Computed values

Compound  Case  Theory  Remark  Result
clean (100)-oriented TiN surface  reaction Mo(NtBu)2(NMe2)2 → Mo(NtBu)2(NMe2)* + NMe2* (Mo(NtBu)2(NMe2)2 = bis(tert-butylimido)bis(dimethylamido)molybdenum) at a full inhibitor layer of butylphosphonic acid (bound by BuPO3H2 → PC4H10O3* + ½ H2; 5.6 per nm²), less one molecule per cell,, A = 1.78 nm², P = 10 Pa  transition-state theory on r2SCAN+rVV10  not checked against measurements; from a constrained structure, not a true saddle; with estimated vibrations  log10 of the prefactor of the reaction from the adsorbed state in s⁻¹ (250 °C) 8.6; log10 of the rate constant of the reaction from the adsorbed state in s⁻¹ (250 °C) -56.1
clean Pt(111) surface  reaction Mo(NtBu)2(NMe2)2 → Mo(NtBu)2(NMe2)* + NMe2* (Mo(NtBu)2(NMe2)2 = bis(tert-butylimido)bis(dimethylamido)molybdenum), A = 1.07 nm², P = 10 Pa  transition-state theory on r2SCAN+rVV10  this method missed its lab check on sticking probabilities; its electronic state is in doubt; the saddle may be that of another motion  log10 of the prefactor of the reaction from the adsorbed state in s⁻¹ (250 °C) 13.1; log10 of the rate constant of the reaction from the adsorbed state in s⁻¹ (250 °C) 9.6
methyl-functionalized amorphous SiO<sub>2</sub> (model of SiOCH) with 2.8 Si-CH<sub>3</sub>/nm² and 1.4 OH/nm²  reaction [C2H3O2]* + HfCl4 → Cl* + [C2H3O2]HfCl3 at a full inhibitor layer of acetic acid (bound by AcOH + OH* → C2H3O2* + H2O; 0.7 per nm²), A = 1.45 nm², P = 10 Pa  transition-state theory on r2SCAN+rVV10  not checked against measurements; one patch of a glass that a learned potential made; the slab may have a lower form; with estimated vibrations  log10 of the prefactor of the reaction from the adsorbed state in s⁻¹ (250 °C) 11.6; log10 of the rate constant of the reaction from the adsorbed state in s⁻¹ (250 °C) -1.2
amorphous HfO<sub>2</sub> with 6.7×10¹⁴ OH/cm²  reaction MoCl5 → MoCl4* + Cl* at a full inhibitor layer of acetic acid (bound by AcOH + OH* → C2H3O2* + H2O; 6.7 per nm²), less one molecule per cell,, A = 1.19 nm², P = 10 Pa  transition-state theory on r2SCAN+rVV10  not checked against measurements; a higher saddle may lie on the way; an unconfirmed saddle; one patch of a glass that a learned potential made; with estimated vibrations  log10 of the prefactor of the reaction from the adsorbed state in s⁻¹ (400 °C) 13.2; log10 of the rate constant of the reaction from the adsorbed state in s⁻¹ (400 °C) -14.5
disordered RuO2 layer on Ru(0001), with 3.8 OH per nm² (a model of ruthenium's native oxide)  reaction Ru(tmm)(CO)3 → Ru(tmm)(CO)2* + CO (Ru(tmm)(CO)3 = tricarbonyl(trimethylenemethane)ruthenium) at a full inhibitor layer of butanethiol (bound by BuSH + OH* → C4H9S* + H2O; 3.8 per nm²), 1.57 nm² cell, gas at 10 Pa  transition-state theory on r2SCAN+rVV10  not checked against measurements; a higher saddle may lie on the way; from a constrained structure, not a true saddle; one patch of a glass that a learned potential made; other bonds change too; the true top may be higher; with estimated vibrations  log10 of the prefactor of the reaction from the adsorbed state in s⁻¹ (250 °C) 12.4; log10 of the rate constant of the reaction from the adsorbed state in s⁻¹ (250 °C) -19.5
clean Cu(111) surface  reaction HfCp2Me2 → HfC11H13* + CH3* (HfCp2Me2 = bis(cyclopentadienyl)dimethylhafnium), A = 0.88 nm², P = 10 Pa  transition-state theory on r2SCAN+rVV10  this method missed its lab check on sticking probabilities; from a constrained structure, not a true saddle; with estimated vibrations  log10 of the prefactor of the reaction from the adsorbed state in s⁻¹ (250 °C) 11.5; log10 of the rate constant of the reaction from the adsorbed state in s⁻¹ (250 °C) 5.8
amorphous Al<sub>2</sub>O<sub>3</sub> with 7.2×10¹⁴ OH/cm²  reaction O-H* + AlMe2(OiPr) → O-AlMe2* + iPrOH (AlMe2(OiPr) = isopropoxodimethylaluminium) at a full inhibitor layer of bis(dimethylamino)dimethylsilane (bound by SiMe2(NMe2)2 + H* → SiC4H12N* + C2H7N; 1.8 per nm²), less one molecule per cell,, A = 1.11 nm², P = 10 Pa  transition-state theory on r2SCAN+rVV10  not checked against measurements; one patch of a glass that a learned potential made; the slab has a lower form; with estimated vibrations  log10 of the prefactor of the reaction from the adsorbed state in s⁻¹ (250 °C) 13.9; log10 of the rate constant of the reaction from the adsorbed state in s⁻¹ (250 °C) 6.1
clean Co(0001) surface  reaction Ru(tmm)(CO)3 → C7H5O3Ru* + H* (by C-H scission; Ru(tmm)(CO)3 = tricarbonyl(trimethylenemethane)ruthenium) at a full inhibitor layer of aniline (bound by aniline → C6H6N* + ½ H2; 2.0 per nm²), less one molecule per cell,, A = 1.47 nm², P = 10 Pa  transition-state theory on r2SCAN+rVV10  not checked against measurements; from a constrained structure, not a true saddle; other bonds change too; the inhibitors move aside, over an unknown barrier; the top may be a constrained point on the way into the layer; with estimated vibrations  log10 of the prefactor of the reaction from the adsorbed state in s⁻¹ (250 °C) 12.7; log10 of the rate constant of the reaction from the adsorbed state in s⁻¹ (250 °C) 4.3
clean Ru(0001) surface  reaction [C2H5O]* + RuCp2 → C5H5* + [C2H5O]Ru(C5H5) (RuCp2 = bis(cyclopentadienyl)ruthenium) at a full inhibitor layer of ethanol (bound by EtOH → C2H5O* + ½ H2; 5.7 per nm²), less one molecule per cell,, A = 1.57 nm², P = 10 Pa  transition-state theory on r2SCAN+rVV10  not checked against measurements; a lower path may exist; an inhibitor lifts off the surface, over an unknown barrier; from a constrained structure, not a true saddle; with estimated vibrations  log10 of the prefactor of the reaction from the adsorbed state in s⁻¹ (250 °C) 11.9; log10 of the rate constant of the reaction from the adsorbed state in s⁻¹ (250 °C) -4.3
amorphous Si3N4 with 4.3 NH2 and 4.3 NH per nm²  reaction N-H* + HfCp(NMe2)3 → N-Hf(C5H5)(NMe2)2* + HNMe2 (HfCp(NMe2)3 = (cyclopentadienyl)tris(dimethylamido)hafnium) at a full inhibitor layer of benzenethiol (bound by PhSH + NH2* → C6H5S* + NH3; 3.4 per nm²), 1.16 nm² cell, gas at 10 Pa  transition-state theory on r2SCAN+rVV10  not checked against measurements; from a constrained structure, not a true saddle; its edge-sharing tetrahedra may be unusually reactive; one patch of a glass that a learned potential made; the slab has a lower form; with estimated vibrations  log10 of the prefactor of the reaction from the adsorbed state in s⁻¹ (250 °C) 11.0; log10 of the rate constant of the reaction from the adsorbed state in s⁻¹ (250 °C) -56.9
clean W(110) surface  reaction [S]* + AlCl3 → Cl* + [S]AlCl2* at a full inhibitor layer of butanethiol (bound by BuSH → C4H9* + S* + ½ H2; 2.7 per nm²), A = 1.48 nm², P = 10 Pa  transition-state theory on r2SCAN+rVV10  not checked against measurements; an unconfirmed saddle; with estimated vibrations  log10 of the prefactor of the reaction from the adsorbed state in s⁻¹ (250 °C) 13.1; log10 of the rate constant of the reaction from the adsorbed state in s⁻¹ (250 °C) -3.1
amorphous Si<sub>2</sub>N<sub>2</sub>O (1.7 NH<sub>2</sub>/nm², 3.4 OH/nm², 3.4 NH/nm²)  reaction O-H* + Ru(tmm)(CO)3 → O-Ru(CO)3(tmm·H)* (Ru(tmm)(CO)3 = tricarbonyl(trimethylenemethane)ruthenium) at a full inhibitor layer of (dimethylamino)trimethylsilane (bound by SiMe3(NMe2) + H* → SiC3H9* + C2H7N; 2.5 per nm²), less one molecule per cell,, A = 1.18 nm², P = 10 Pa  transition-state theory on r2SCAN+rVV10  not checked against measurements; its edge-sharing tetrahedra may be unusually reactive; one patch of a glass that a learned potential made; the slab has a lower form; with estimated vibrations  log10 of the prefactor of the reaction from the adsorbed state in s⁻¹ (250 °C) 12.9; log10 of the rate constant of the reaction from the adsorbed state in s⁻¹ (250 °C) -8.1
clean Mo(110) surface  reaction [C5H14NSi]* + Mo(NMe2)4 → NMe2* + [C5H14NSi]Mo(NMe2)3* (Mo(NMe2)4 = tetrakis(dimethylamido)molybdenum) at a full inhibitor layer of (dimethylamino)trimethylsilane (bound by SiMe3(NMe2) → SiC5H14N* + ½ H2; 2.0 per nm²), A = 1.54 nm², P = 10 Pa  transition-state theory on r2SCAN+rVV10  not checked against measurements; an unconfirmed saddle; with estimated vibrations  log10 of the prefactor of the reaction from the adsorbed state in s⁻¹ (250 °C) 9.4; log10 of the rate constant of the reaction from the adsorbed state in s⁻¹ (250 °C) -6.7
amorphous MoO<sub>3</sub> with 4.1 × 10¹⁴ OH/cm² (model of Mo native oxide)  reaction Ru(tmm)(CO)3 → Ru(tmm)(CO)2* + CO (Ru(tmm)(CO)3 = tricarbonyl(trimethylenemethane)ruthenium) at a full inhibitor layer of (dimethylamino)trimethylsilane (bound by SiMe3(NMe2) + H* → SiC3H9* + C2H7N; 2.7 per nm²), less one molecule per cell,, A = 1.46 nm², P = 10 Pa  transition-state theory on r2SCAN+rVV10  not checked against measurements; a structure isn't fully relaxed; from a constrained structure, not a true saddle; one patch of a glass that a learned potential made; with estimated vibrations  log10 of the prefactor of the reaction from the adsorbed state in s⁻¹ (250 °C) 13.5; log10 of the rate constant of the reaction from the adsorbed state in s⁻¹ (250 °C) -4.9
hydroxylated m-ZrO<sub>2</sub>(-111), bridging OH coverage 4.5 nm⁻²  reaction [C6H6N]* + Ru(tmm)(CO)3 → [C6H6N]Ru(tmm)(CO)2* + CO (Ru(tmm)(CO)3 = tricarbonyl(trimethylenemethane)ruthenium) at a full inhibitor layer of aniline (bound by aniline + OH* → C6H6N* + H2O; 2.3 per nm²), less one molecule per cell,, A = 1.33 nm², P = 10 Pa  transition-state theory on r2SCAN+rVV10  not checked against measurements; an unconfirmed saddle; with estimated vibrations  log10 of the prefactor of the reaction from the adsorbed state in s⁻¹ (250 °C) 13.1; log10 of the rate constant of the reaction from the adsorbed state in s⁻¹ (250 °C) -7.0
H-terminated Si(110) (one H per top-layer Si atom)  reaction Si-H* + PH2(tBu) → Si-PH2* + isobutane (PH2(tBu) = (tert-butyl)phosphine), A = 1.25 nm², P = 10 Pa  transition-state theory on r2SCAN+rVV10  this method missed its lab check on sticking probabilities; from a constrained structure, not a true saddle; with estimated vibrations  log10 of the prefactor of the reaction from the adsorbed state in s⁻¹ (250 °C) 11.7; log10 of the rate constant of the reaction from the adsorbed state in s⁻¹ (250 °C) -21.9
amorphous Ta<sub>2</sub>O<sub>5</sub> with 4.7×10¹⁴ OH/cm²  reaction O-H* + MoO2Br2 → O-MoOBr2(OH)*, A = 1.27 nm², P = 10 Pa  transition-state theory on r2SCAN+rVV10  this method missed its lab check on sticking probabilities; a higher saddle may lie on the way; includes a surface proton's move; one patch of a glass that a learned potential made; other bonds change too; the slab has a lower form; with estimated vibrations  log10 of the prefactor of the reaction from the adsorbed state in s⁻¹ (250 °C) 13.5; log10 of the rate constant of the reaction from the adsorbed state in s⁻¹ (250 °C) 11.5
native cobalt oxide, modelled as wurtzite CoO(0001) with 5.7 bridging OH/nm²  reaction [C6H5N]H* + Hf(NMe2)4 → [C6H5N]Hf(NMe2)3* + HNMe2 (Hf(NMe2)4 = tetrakis(dimethylamido)hafnium) at a full inhibitor layer of aniline (bound by aniline + OH* → C6H6N* + H2O; 3.6 per nm²), A = 1.40 nm², P = 10 Pa  transition-state theory on r2SCAN+rVV10  not checked against measurements; with estimated vibrations  log10 of the prefactor of the reaction from the adsorbed state in s⁻¹ (250 °C) 7.8; log10 of the rate constant of the reaction from the adsorbed state in s⁻¹ (250 °C) -16.6
amorphous TiO2 with 4.1 OH per nm²  reaction O-H* + HfCp2Cl2 → O-Hf(C5H5)Cl2* + CpH (with further changes of bonds; HfCp2Cl2 = dichlorobis(cyclopentadienyl)hafnium), 1.46 nm² cell, gas at 10 Pa  transition-state theory on r2SCAN+rVV10  this method missed its lab check on sticking probabilities; one patch of a glass that a learned potential made; with estimated vibrations  log10 of the prefactor of the reaction from the adsorbed state in s⁻¹ (250 °C) 12.6; log10 of the rate constant of the reaction from the adsorbed state in s⁻¹ (250 °C) 6.1
amorphous InGaZnO<sub>4</sub> with 6.9×10¹⁴ OH/cm²  reaction [C6H6N]* + Hf(NMe2)4 → NMe2* + [C6H6N]Hf(NMe2)3 (Hf(NMe2)4 = tetrakis(dimethylamido)hafnium) at a full inhibitor layer of aniline (bound by aniline + OH* → C6H6N* + H2O; 4.3 per nm²), less one molecule per cell,, A = 1.16 nm², P = 10 Pa  transition-state theory on r2SCAN+rVV10  not checked against measurements; may be too low, as electrons probably enter the slab's coarsely sampled conduction band; one patch of a glass that a learned potential made; the slab has a lower form; with estimated vibrations  log10 of the prefactor of the reaction from the adsorbed state in s⁻¹ (250 °C) 8.9; log10 of the rate constant of the reaction from the adsorbed state in s⁻¹ (250 °C) -15.5